Computed values

We ran r2SCAN+rVV10 on the etch step CH3Cl(g) → CH3 (on 1 Ru) + Cl (on 1 Ru) (CH3Cl breaking its C-Cl bond) on bare (110) facet of RuO2 (A = 1.18 nm² per surface cell) (remark: r2SCAN+rVV10's magnetism here may be an artefact) and found that its zero-point correction to the activation barrier (from the adsorbed state) is -0.08 eV, its zero-point correction to the transition-state energy (relative to the separated reactants) is -0.02 eV, its zero-point correction to the adsorption energy before reaction is 0.06 eV and its zero-point correction to the reaction energy (from the separated reactants to the product) is -0.01 eV.

When monolayer MoTe2 with an adsorbed Mg_6 cluster (most stable configuration found, no reaction with the surface) is calculated with HSE06+D3(BJ)//r2SCAN+rVV10 (remark: the same calculation in r2SCAN+rVV10 missed its lab check; the program warned about an electronic state), the binding energy per atom against isolated adatoms (positive if bound) is 0.50 eV, the binding energy per atom against free atoms (positive if bound) is 0.98 eV and the energy to split into adsorbed clusters of 4 and 2 atoms is 0.91 eV.

We ran RPBE on rescaled r2SCAN geometries on a free-standing 1.27 nm diameter [110] nanowire of TaC (space group Fm-3m) (36 atoms per repeat, as Ta18C18, 300 K, current along the wire) (remark: not checked against measurements; functionals differ widely on its moments; its moments gain little, and may vanish with more k-points; another spin state competes) and found that its ballistic conductance is 8.97 G₀, its ballistic conductance per cross-sectional area is 0.540 ×10¹⁵ S/m², its ratio to the bulk's ballistic conductance per area is 0.510 and its ratio to the bulk's conductivity (at the same constant relaxation time) is 0.202.

When Mg_Hf–Ta_Hf in hafnium oxide (space group Pca21) (charge -2, spin 1/2, about C1 symmetry, nucleus: Hf with 7 O at 1.98 to 2.27 Å, 3.88 Å from the atom with the most spin) is calculated with r2SCAN on HSE06 geometries (remark: hardly checked against measurements for such a metal; the electron may be partly the host's own; the isotropic part lacks core polarization), the isotropic ¹⁷⁷Hf hyperfine coupling a is 5.82 MHz and the axial ¹⁷⁷Hf hyperfine coupling b (A∥ = a + 2b) is 0.44 MHz.

When the point defect C_i in zinc blende boron phosphide (charge-neutral) is calculated with hybrid DFT (HSE06) (remark: from a small supercell, whose images affect the defect strongly), the distance from C to B (the nearest B) is 1.44 Å, the stretching force constant between C and B (the nearest B) is 33.9 eV/Å², the distance from C to P (the 2 nearest P) is 1.70 Å and the stretching force constant between C and P (the 2 nearest P) is 22.4 eV/Å².

We ran DFT (r2SCAN) on an In atom (bonded to 6 O; 2.70 Å from the defect) at interstitial H (charge -1; as a hydroxyl; nearest metals Zn at 2.5 Å, Zn at 2.5 Å, In at 2.7 Å, In at 2.9 Å and Zn at 3.0 Å) in amorphous In-Zn-O with In:Zn = 1:2 (remark: not checked against measurements; a learned potential made the glass; it may ionize in a larger cell; metals trap two of the electrons, and in HSE06 such forms are almost never as stable as charge +1; includes a lasting rearrangement of the glass; without the cell's charged background, about 0.2 eV higher per unit of positive charge; with the core hole its sign may differ) and found that its initial-state In 1s binding-energy shift (relative to its element's mean in the defect-free film) is 0.00 eV and its initial-state In 1s binding-energy shift (relative to the same atom without the defect) is 0.30 eV.

We ran PBEsol (partly with r2SCAN force constants) + T-matrix on interstitial Al in wurtzite GaN (space group P63mc) (charge +1) (remark: not checked against measurements; the defect's scattering is probably a little low; a charged defect's resonance can depend on the cell's size; rough, as an atom is too loosely held to be harmonic) and found that its lowest resonant phonon-scattering frequency (sharp or broad, from the scattering phase shifts) is 1.7 THz.

We ran HSE06 ΔSCF on r2SCAN+rVV10 geometries on an F atom (bonded to Al of the surface) of reacted F2 (split into 2 × F (on Al)) on clean AlN(10-10) slab (at a coverage of 1.08/nm²) (remark: its lab check passed, but had no case like this; other products may be lower) and found that its core-level F 1s binding energy (from the vacuum level of the adsorbate-free surface, calibrated to one measured line) is 689.10 eV.

When randomly distributed substitutional Ga on Cu sites in copper (space group Fm-3m) (c = 2.9/100 per lattice site, no phonons, direction-averaged) is calculated with LDA + Kubo-Greenwood on PBEsol geometries, the residual resistivity is 2.9 μΩ cm and the residual resistivity per defect concentration is 1.0 μΩ cm per % of sites.

When one Cs atom on free-standing monolayer 1T-HfSe2 with one Se vacancy in the upper face is calculated with rev-vdW-DF2 on r2SCAN+rVV10 geometries (remark: not checked against measurements; may not be converged), the barrier to pass through the sheet from where it lands (from above) is 5.36 eV and the barrier to pass through the sheet from where it lands (from below) is 5.30 eV.

We ran r2SCAN on HSE06 geometries on Hf_Si–Si_N in β-silicon nitride (charge -2, spin 1/2, on the N site with 3 Si at a mean 1.74 Å, about C1 symmetry, nucleus: Si with 3 N at 1.75 to 1.87 Å and 1 Si at 2.46 Å, 2.46 Å from the atom with the most spin) and found that its net spin on the atom (in its Voronoi cell) is 0.007 electrons.

When NiCp adsorbed on Al-terminated NiAl(100) is calculated with RPBE//rev-vdW-DF2 (remark: the same calculation in rev-vdW-DF2 missed its lab check), the formation energy (against Ni(s), CH4(g) and H2(g)) is 4.71 eV.

When 6-atom Sb cluster on the clean buckled-dimer Si(100)-p(2×2) surface (most stable configuration found, no reaction with the surface) is calculated with r2SCAN+rVV10 (remark: this method missed its lab check), the binding energy per atom against free atoms (positive if bound) is 3.56 eV, the energy to split into adsorbed clusters of 4 and 2 atoms is -0.33 eV and the energy to split into adsorbed clusters of 3 and 3 atoms is 1.46 eV.

When an O vacancy with added H near the interface of amorphous Al2O3 on ZnO(11-20) (in the amorphous Al2O3, 0.5 Å away from interface 1) is calculated with HISS (remark: one site in one model; shallow levels aren't counted; the passivant doesn't stay bonded at the defect; its depth differs with its charge), the stable charge with the Fermi level at the VBM of ZnO is 3 e and the stable charge with the Fermi level at the CBM of ZnO is 1 e.

When TiO2-terminated tetragonal SrTiO3(001), initially clean, with 0.8 HCl nm⁻² adsorbed (A = 1.21 nm² per surface cell) is calculated with r2SCAN+rVV10 (remark: from a provisional projection), the mean H-O ICOHP (added H bonded to 1 O) is -9.45 eV and the mean H-O bond order ICOBI (added H bonded to 1 O) is 0.78.

We ran LDA on r2SCAN+rVV10 geometries on a shorted metal-ferroelectric-metal structure of Pca2_1 HfO2(001) with Ti-terminated TiN(111) as top and bottom electrodes (8 cation planes thick, rock-salt TiN strained to fit the film, abrupt single-domain model, polarization counted from cubic fluorite, with 1/2 F added for each outermost cation at its top interface, polarized toward the top interface) (remark: not checked against measurements) and found that its shift of the top interface's electron barrier from the stoichiometric interface's is -0.41 eV.

When gaseous LaCl3(thf) (name: trichloro(tetrahydrofuran)lanthanum) is calculated with B2GP-PLYP-D3(BJ)//ωB97X-D3(BJ) (remark: not checked against measurements; an electronic state is unsure), the vertical ionization energy is 10.63 eV.

We ran hybrid DFT (HSE06) on B on Si's site next to vanadium (V, which isn't a vacancy) on Si's site in 4H-SiC (space group P63mc) (4H polytype, charge -1, spin 1/2, on the hexagonal site of Si and the quasi-cubic site of Si, about C1 symmetry, nucleus: B with 4 C at 1.73 to 1.79 Å, part of the defect, 3.0 Å from the atom with the most spin) (remark: in a test radical the isotropic part was over 25% off the all-electron value) and found that its isotropic ¹¹B hyperfine coupling a is 19.2 MHz and its axial ¹¹B hyperfine coupling b (A∥ = a + 2b) is 1.71 MHz.

When the point defect Fe_i in TiAlN2 (space group I41/amd) (alloy with ordered site occupancies) is calculated with PBEsol on r2SCAN geometries, the magnetic moment of Fe is 0 μB.

When the reaction Ir(C2H4)2(Cp)* → Ir(C2H4)2* + (Cp)* on Ir(111) precovered with 5.6 CO per nm² (lateral cell area: 1.61 nm²) is calculated with RPBE//rev-vdW-DF2 (remark: any barrier to entering the layer is left out; DFT didn't follow the whole path), the energy of the transition state relative to the gas-phase reactant is 2.14 eV.

We ran r2SCAN+rVV10 on an O atom (bonded to H and C; donating an H bond to O) of intact adsorbed acetylacetone (enol) on hydroxylated α-Al2O3(1-102), with 4.1 terminal OH and 4.1 bridging OH per nm² (coverage 0.82 per nm²) (remark: at best metastable, as a reacted form is lower) and found that its bond length O-H is 1.03 Å, its bond length O-C is 1.30 Å, its hydrogen-bond length from H to its acceptor (donated to O) is 1.59 Å and its height above the adsorbate-free surface's top heavy atom is 1.1 Å.

We ran r2SCAN ΔSCF on HSE06 geometries on a Si atom (bonded to 3 O at 1.59 to 1.78 Å and 1 Si at 2.32 Å; 1.7 Å from the defect's centre; 0.9 Å into the amorphous Si4O5N2 from the interface) at an N vacancy (charge +1; 1.9 Å into the amorphous Si4O5N2 from the interface) in a stack of Si4O5N2/Si(001) stack (remark: atoms' shifts narrowly missed their lab check; one small model of the interface; atoms move off their sites; the frozen core made Si's shifts 12% too large in test molecules; includes this model's interface dipole) and found that its core-level Si 2p binding-energy shift (relative to the mean line inside the Si without the defect) is 3.39 eV.

When an O atom (neighbours Zn at 1.86 Å (which has 4 O), Zn at 1.89 Å (4 O), Zn at 1.89 Å (4 O)) in amorphous In-Ga-Zn-O (In:Ga:Zn = 1:3:6) (quenched, defect-free, sample ID 7, 1 eV broadening applied, energy calibrant: measured ZnO peak) is calculated with LAK with a full core hole on r2SCAN geometries (remark: such values missed their lab check; a learned potential made the glass), the onset of the O K-edge absorption (where the cross-section reaches 0.25 Mb) is 531.57 eV, the centroid of the O K-edge absorption (over 528 to 548 eV) is 538.69 eV, the peak energy of the O K-edge absorption (1st of 4 peaks) is 533.1 eV, the peak energy of the O K-edge absorption (2nd of 4 peaks) is 536.2 eV, the peak energy of the O K-edge absorption (3rd of 4 peaks) is 542.3 eV and the peak energy of the O K-edge absorption (4th of 4 peaks) is 545.4 eV.

We ran B3LYP-D4/C-PCM with no outer waters on the neutral complex [Pt(NH3)(OH)4(H2O)] in water (octahedral, spin multiplicity 1) and found that its highest harmonic wavenumber is 3779 cm-1.